Calculated properties

[DFT-PBEsol] wurtzite-structure AlN with 27.1% of its cation sites occupied by Sc, biaxially strained (-1%) (0001) film, single Al₃₅Sc₁₃N₄₈ SQS, coherent polarization reversal through the layered hexagonal phase: P_sp (half the switching charge along c) = 121.1 μC cm⁻²